Simulation summary

formula  symmetry  system  method  result  expt.
trigonal Co3Al2Si  P-3m1, No. 164  -  r²SCAN  density 6.53 g cm⁻³; energy relative to the most stable decomposition products 3 meV atom⁻¹; cohesive energy E_c 4.86 eV/atom; DOS(E_F) 0.32 per eV per atom  -
triclinic Na3Li(C2O4)2  P1, No. 1  -  r²SCAN+rVV10  density 2.40 g cm⁻³; energy relative to the most stable decomposition products 38 meV atom⁻¹; cohesive energy E_c 5.35 eV/atom  -
rhombohedral Ca4PoSe3  R-3m, No. 166  -  r²SCAN  density 4.47 g cm⁻³; energy relative to the most stable decomposition products 27 meV atom⁻¹; cohesive energy E_c 4.39 eV/atom  -
orthorhombic BiIrSe  Pmn21, No. 31  -  r²SCAN+rVV10  density 12.13 g cm⁻³; cohesive energy E_c 4.57 eV/atom; DOS(E_F) 0.064 per eV per atom  BiIrSe (pyrite type, P213): density = 12.82 g/cm³ (298 K, ordered, X-ray density)
trigonal Ti5TaO3  P31m, No. 157  -  r²SCAN  density 7.00 g cm⁻³; energy relative to the most stable decomposition products 108 meV atom⁻¹; cohesive energy E_c 6.27 eV/atom; DOS(E_F) 0.42 per eV per atom  -
double perovskite Ba2CeIrO6  Fm-3m, No. 225  -  r²SCAN+U  density 7.78 g cm⁻³; energy relative to the most stable decomposition products -4 meV atom⁻¹; DOS(E_F) 0.37 per eV per atom  -
orthorhombic Cs8K4LiAg5BiTa5Te24  F222, No. 22  -  r²SCAN+rVV10  density 5.29 g cm⁻³; cohesive energy E_c 3.50 eV/atom  -
tetragonal Ce2Mo3O12  P-421m, No. 113  -  r²SCAN  density 4.00 g cm⁻³; energy relative to the most stable decomposition products 13 meV atom⁻¹; cohesive energy E_c 6.16 eV/atom  Ce2Mo3O12 (phase not stated): density = 4.83 g/cm³
Hf4Pb2C3  P-6m2  -  r²SCAN  density 12.53 g cm⁻³; energy relative to the most stable decomposition products 14 meV atom⁻¹; cohesive energy E_c 6.80 eV/atom; DOS(E_F) 0.24 per eV per atom  -
triclinic Nb8O7N9  P1, No. 1  -  r²SCAN  density 6.30 g cm⁻³; energy relative to the most stable decomposition products 74 meV atom⁻¹; cohesive energy E_c 6.54 eV/atom  -
Li2GaRhTi2O8  P212121  -  r²SCAN  density 4.75 g cm⁻³; energy relative to the most stable decomposition products 11 meV atom⁻¹; cohesive energy E_c 5.59 eV/atom  -
orthorhombic Bi2O3  Pnma, No. 62  -  r²SCAN+rVV10  density 8.89 g cm⁻³; energy relative to the most stable decomposition products 46 meV atom⁻¹; cohesive energy E_c 3.99 eV/atom  Bi2O3 (bismite, P21/c): density = 9 g/cm³; Bi2O3 (monoclinic, P21/c): cohesive energy = 3.573 eV per atom (0 K)
tetragonal YRh2Si2  I4/mmm, No. 139  -  r²SCAN  density 7.17 g cm⁻³; energy relative to the most stable decomposition products -102 meV atom⁻¹; cohesive energy E_c 6.05 eV/atom; DOS(E_F) 0.44 per eV per atom  -
ScTiO3  R-3  -  r²SCAN+U  density 4.17 g cm⁻³; energy relative to the most stable decomposition products 33 meV atom⁻¹  -
orthorhombic Ni3B  Pnma, No. 62  -  r²SCAN+rVV10  density 8.55 g cm⁻³; cohesive energy E_c 5.50 eV/atom; DOS(E_F) 0.648 per eV per atom  density = 8.2 g/cm³ (orthorhombic, theoretical density)
tetragonal LiAlTe2  P-4m2, No. 115  -  r²SCAN+rVV10  density 4.09 g cm⁻³; cohesive energy E_c 3.39 eV/atom  -
tetragonal LaNiGe  P4/nmm, No. 129  -  r²SCAN  density 7.14 g cm⁻³; cohesive energy E_c 4.87 eV/atom; DOS(E_F) 0.766 per eV per atom  -
LiCa3Zn(PO4)3  Cc  -  r²SCAN  density 3.30 g cm⁻³; energy relative to the most stable decomposition products 28 meV atom⁻¹; cohesive energy E_c 5.49 eV/atom  -
tetragonal CaBeGe  P4/nmm, No. 129  -  r²SCAN  density 3.62 g cm⁻³; energy relative to the most stable decomposition products 66 meV atom⁻¹; cohesive energy E_c 3.70 eV/atom; DOS(E_F) 0.10 per eV per atom  -
monoclinic BiIn2O3F3  P2/c, No. 13  -  r²SCAN  density 7.23 g cm⁻³; energy relative to the most stable decomposition products 37 meV atom⁻¹; cohesive energy E_c 4.18 eV/atom  -
orthorhombic CuAl3O6  Pna21, No. 33  -  r²SCAN  density 4.34 g cm⁻³; energy relative to the most stable decomposition products 63 meV atom⁻¹; cohesive energy E_c 5.75 eV/atom  -
TlCuS  Cmcm  -  r²SCAN+rVV10  density 6.81 g cm⁻³; energy relative to the most stable decomposition products 74 meV atom⁻¹; cohesive energy E_c 3.47 eV/atom  -
monoclinic Hf2GeO6  C2/c, No. 15  -  r²SCAN  density 8.95 g cm⁻³; energy relative to the most stable decomposition products 35 meV atom⁻¹; cohesive energy E_c 6.86 eV/atom  -
tetragonal Na4RuIr3Ge4  P-4m2, No. 115  -  r²SCAN  density 7.48 g cm⁻³; energy relative to the most stable decomposition products 2 meV atom⁻¹; cohesive energy E_c 4.32 eV/atom; DOS(E_F) 0.34 per eV per atom  -
hexagonal Co3Ru  P63/mmc, No. 194  -  r²SCAN  density 9.92 g cm⁻³; cohesive energy E_c 4.95 eV/atom; DOS(E_F) 1.076 per eV per atom  -
Ru3Rh3Pt4Ge2  P3m1  -  r²SCAN+rVV10  density 14.94 g cm⁻³; energy relative to the most stable decomposition products 209 meV atom⁻¹; cohesive energy E_c 5.87 eV/atom; DOS(E_F) 0.85 per eV per atom  -
CuCrO2  R-3m  -  r²SCAN  density 5.66 g cm⁻³; energy relative to the most stable decomposition products -47 meV atom⁻¹; cohesive energy E_c 5.03 eV/atom  -
trigonal KTa4W8N16  P-3m1, No. 164  -  r²SCAN  density 11.03 g cm⁻³; energy relative to the most stable decomposition products 343 meV atom⁻¹; cohesive energy E_c 6.43 eV/atom; DOS(E_F) 0.33 per eV per atom  -
tetragonal Hg4Te3S  P-4m2, No. 115  -  r²SCAN+rVV10  density 7.82 g cm⁻³; energy relative to the most stable decomposition products 30 meV atom⁻¹; cohesive energy E_c 1.85 eV/atom; DOS(E_F) 0.01 per eV per atom  -
rhombohedral Lu2Sc2O4(OH)2Se  R-3m, No. 166  -  vdW-DF-cx  density 6.48 g cm⁻³; energy relative to the most stable decomposition products 61 meV atom⁻¹  -
Zr5CN4  R-3m  -  r²SCAN  density 7.09 g cm⁻³; energy relative to the most stable decomposition products 16 meV atom⁻¹; cohesive energy E_c 7.29 eV/atom; DOS(E_F) 0.29 per eV per atom  -
trigonal ScHf2Nb2Hg2B8  P-3m1, No. 164  spin-unpolarized  r²SCAN  density 10.02 g cm⁻³; cohesive energy E_c 6.11 eV/atom; DOS(E_F) 0.321 per eV per atom  -